Compound, Case, Theory, Remark, Mean polar displacement of Ti along a [Å], Mean polar displacement of Ti along b [Å], Mean polar displacement of Ti along c [Å]
(100)-oriented TiO₂/SnO₂ superlattice in the rutile structure, "1 and 1 cation planes in turn, stress-free, space group Cmm2, the ideal rutile cell's axes", LDA, not checked against measurements; undoped rutile TiO2 comes out much too soft, 0.000, 0.000, 0.094
perovskite (SrTiO₃)_8 containing 2 substitutional Sn at Ti positions, "one quasi-random cell, stress-free, space group Cmc21, pseudocubic axes a ≤ b ≤ c", r²SCAN+rVV10, not checked against measurements; its symmetry isn't settled; omits the quantum motion that keeps real SrTiO3 non-polar; includes local shifts around the defects, 0.088, 0.000, 0.000
"(Y, H) co-doped anatase TiO₂ (1 Y_Ti + 1 H_i in 8 f.u.)", "lowest arrangement found, stress-free, space group P1, the ideal anatase cell's axes a ≤ b", r²SCAN+rVV10, not checked against measurements; includes local shifts around the defects, 0.012, 0.042, 0.040
a (110) superlattice of rutile TiO2 and ZrO2, "1 and 3 cation planes in turn, stress-free, space group Pm, the ideal rutile cell's axes a ≤ b", LDA, not checked against measurements; undoped rutile TiO2 comes out much too soft, 0.129, 0.129, 0.051
perovskite (SrTiO₃)_4 containing 1 substitutional Mg at Sr positions, "stress-free, space group Pm, pseudocubic axes a ≤ b ≤ c", r²SCAN+rVV10, not checked against measurements; omits the quantum motion that keeps real SrTiO3 non-polar; includes local shifts around the defects, 0.066, 0.000, 0.217
8-formula-unit perovskite BaTiO₃ cell containing 2 Al in place of Ti and 1 vacant O site, "lowest arrangement found, stress-free, space group P4mm, pseudocubic axes a ≤ b ≤ c", LDA, not checked against measurements; includes local shifts around the defects, 0.000, 0.000, 0.112
perovskite SrTiO3 with 1 Hf for Ti in 4 formula units, "(001) film clamped to the lattice of SrRuO3, space group P4, pseudocubic axes a ≤ b", r²SCAN+rVV10, not checked against measurements; functionals give different space groups; for one orientation of the dopants; omits the quantum motion that keeps real SrTiO3 non-polar; includes local shifts around the defects, 0.000, 0.000, 0.085
rutile TiO2 with 2 In for Ti and 2 Sb for Ti in 8 formula units, "lowest arrangement found, stress-free, space group Cm, the ideal rutile cell's axes a ≤ b", PBEsol, not checked against measurements; functionals disagree on whether it's polar; undoped rutile TiO2 comes out much too soft; includes local shifts around the defects, 0.001, 0.001, 0.090